Simulation summary

Q: What does r²SCAN give for Rb<sub>4</sub>KI<sub>5</sub> (100) (I4/mmm, no. 139) (10.2 Å film)?
A: The ionization potential (IP) is 5.51 eV.

Task: estimate the r²SCAN result for the neutral Nb<sub>Zr</sub> defect in ZrNb<sub>2</sub>N<sub>3</sub> (P-6m2, no. 187) (48-atom cell, from the pure elements).
Answer: E<sub>form</sub> 1.06 eV

Task: estimate the BEEF-vdW result for WV<sub>2</sub>O<sub>6</sub> (001) (P4<sub>2</sub>/mnm, no. 136) (17.2 Å film) (remark: doubtful: the cells may differ in a second way, such as a distortion that only some of them made, so their differences needn't come from the stated change).
Answer: work function Φ 4.19 eV

Task: estimate the HSE result for a neutral Zr vacancy in ZrNi4Ga (F-43m) (24-atom cell).
Answer: density of states within about 0.4 eV of the Fermi energy 0.523 states/eV per atom

Task: estimate the GGA-PBEsol result for the Zn<sub>Al</sub> defect in Y<sub>3</sub>Ni<sub>6</sub>Al<sub>2</sub> (Im-3m, no. 229) (1 in 8).
Answer: substitutional energy 0.52 eV

Q: What does GAM give for the C<sub>N</sub> defect (site 2 of 5) in CsSrN<sub>9</sub> (C2/c, no. 15) (1 in 36)?
A: The net spin magnetic moment per cell is 1 μB and the largest on-site spin moment is 0.413 μB.

Q: What does r²SCAN give for LiSr<sub>4</sub>Ta<sub>2</sub>NbO<sub>12</sub> (I4/mmm, no. 139)?
A: The mean atomic volume is 13.0 Å³/atom.

Q: What does LDA give for the neutral O<sub>i</sub> defect in HfZrGa<sub>2</sub> (C2, no. 5) (32-atom cell, from the pure elements) (remark: doubtful: it includes the strain energy of another functional's geometry)?
A: The E<sub>form</sub> is -5.05 eV.

Q: What does r²SCAN give for MoNiGe (Pnma)?
A: The D<sub>calc</sub> is 9.378 g/cm^3, the mean nearest-neighbour (NN) spacing is 2.418 angstrom, the a-axis lattice constant is 6.171 angstrom, the cell length b is 3.640 angstrom, the lattice parameter c is 7.165 angstrom and the mean Ni–neighbor distance (4 nearest neighbors) is 2.324 angstrom.

Q: What does GGA-PBEsol give for MgTi<sub>2</sub>Pt<sub>2</sub> (101) (P4/mbm, no. 127) (9.6 Å film) (remark: doubtful: the cells may differ in a second way, such as a distortion that only some of them made, so their differences needn't come from the stated change)?
A: The surface formation energy is 1.89 J/m2.

Q: What does r²SCAN give for the Ge<sub>Sb</sub> defect in InSbO<sub>3</sub> (R3m, no. 160) (1 in 7)?
A: The substitutional energy is 1.18 eV.

Q: What does HSE give for Zr<sub>4</sub>CN (110) (I4<sub>1</sub>md, no. 109) (8.1 Å film)?
A: The density of states within about 0.2 eV of the Fermi energy is 0.476 states/eV per atom.

Q: What does GGA-PBEsol give for BaPd<sub>2</sub>Al (100) (Pmmn, no. 59) (4.3 Å film)?
A: The mean nearest-neighbour (NN) spacing is 2.651 angstrom, the distance between the top and bottom atomic planes of the slab is 2.589 angstrom and the smallest interatomic separation is 2.437 angstrom.

Task: estimate the HSEsol result for SrAuP (001) (P2<sub>1</sub>3, no. 198) (9.8 Å film).
Answer: ionization potential (IP) 4.07 eV

Q: What does r2SCAN+rVV10 give for a neutral F vacancy (next to 1 In) in Ag2InNiF8 (P2/m) (24-atom cell)?
A: The average displacement of first-nearest-neighbor atoms away from the defect site is 0.270 angstrom and the maximum displacement of a host atom from its unrelaxed position is 0.469 angstrom.

Task: estimate the r²SCAN result for the (001) surface of Fe2GeO5 (Cmcm) (14.2 Å film).
Answer: net magnetic moment μ 1.09 Bohr magnetons per atom

Task: estimate the r²SCAN result for the neutral Va<sub>Rh</sub> defect in TaRh<sub>2</sub>Ga (P4/mmm, no. 123) (32-atom cell) (remark: doubtful: the result may have an error that comes from the set-up or the analysis).
Answer: average displacement of first-nearest-neighbor atoms away from the defect site -0.018 angstrom

Q: What does r2SCAN+SOC give for Pd substituting for Au in Zr4AuSnC2 (P-6m2) (1 in 4)?
A: The density of states within about 0.4 eV of the Fermi energy is 0.483 states/eV per atom.

Task: estimate the r²SCAN result for Rh<sub>3</sub>Sn<sub>7</sub> (Im-3m, no. 229).
Answer: density of states within about 0.4 eV of the Fermi energy 0.356 states/eV per atom

Task: estimate the r²SCAN result for the neutral Va<sub>Ti</sub> defect (site 2 of 2) in HfTi<sub>4</sub>C<sub>5</sub> (C2/m, no. 12) (30-atom cell).
Answer: average displacement of first-nearest-neighbor atoms away from the defect site 0.094 angstrom and maximum displacement of a host atom from its unrelaxed position 0.138 angstrom

Q: What does vdW-DF give for the Mo<sub>Cr</sub> defect in HfZrCr<sub>4</sub> (F-43m, no. 216) (1 in 16)?
A: The density of states within about 0.4 eV of the Fermi energy is 0.817 states/eV per atom.

Q: What does r2SCAN+SOC give for the neutral Va<sub>Ag</sub> defect in Pd<sub>3</sub>AgCu<sub>2</sub> (P4/mmm, no. 123) (24-atom cell) (remark: doubtful)?
A: The density of states within about 0.4 eV of the Fermi energy is 1.100 states/eV per atom.

Task: estimate the HISS result for the (100) surface of BaIn3Bi (I4mm) (4.9 Å film) (remark: doubtful: the cells may differ in a second way, such as a distortion that only some of them made, so their differences needn't come from the stated change).
Answer: density of states within about 0.2 eV of the Fermi energy 0.303 states/eV per atom

Task: estimate the r²SCAN result for the Mn<sub>Ni</sub> defect (next to 2 Ag, 4 Cu, 4 Ni and 2 Sn) in Ni<sub>8</sub>AgCu<sub>4</sub>Sn<sub>3</sub> (Pmmm, no. 47) (1 in 16).
Answer: substitutional energy 0.00 eV

Task: estimate the HSE result for CuAlSTe (Cc, no. 9).
Answer: incompressibility 68 GPa

Q: What does HSE give for Mo<sub>3</sub>Ge<sub>2</sub>Si<sub>4</sub> (I4/mmm, no. 139)?
A: The density of states within about 0.2 eV of the Fermi energy is 0.056 states/eV per atom.

Q: What does r2SCAN+SOC give for Sn substituting for Bi in LaPd6Bi (P4/mmm) (1 in 4) (remark: doubtful: it includes the strain energy of another functional's geometry)?
A: The substitutional energy is -1.18 eV.

Q: What does TM give for the Re<sub>Ge</sub> defect (site 1 of 2) in GeSe<sub>2</sub> (Fdd2, no. 43) (1 in 12) (remark: doubtful: it includes the strain energy of another functional's geometry)?
A: The substitutional energy is 1.51 eV.

Q: What does PBE0 give for LiH<sub>3</sub>NI (P2<sub>1</sub>, no. 4)?
A: The calculated largest energy gap near the Fermi level is 5.934 eV and the calculated energy gap between occupied and unoccupied states is 5.934 eV.

Q: What does LDA give for Hf<sub>2</sub>TeSH<sub>2</sub>Br<sub>2</sub> (Pm, no. 6) (remark: doubtful: it includes the strain energy of another functional's geometry)?
A: The formation energy referenced to the R3m phases of HfSHBr and HfTeHBr is 3.640 meV atom⁻¹.

Task: estimate the GGA-PBEsol result for Y<sub>2</sub>Sc<sub>2</sub>In<sub>2</sub>O (I4/mmm, no. 139) (remark: doubtful: the average over energy may be far from the value at the Fermi level itself, and can even change the other way).
Answer: density of states within about 0.4 eV of the Fermi energy 0.585 states/eV per atom

Q: What does HSE give for vanadium incorporated on the manganese sublattice (5-fold site) in η-Mn<sub>3</sub>N<sub>2</sub> (6.67% V) (remark: not the ground state; doubtful)?
A: The net spin magnetic moment per cell is 52.17 μB and the largest on-site spin moment is 3.841 μB.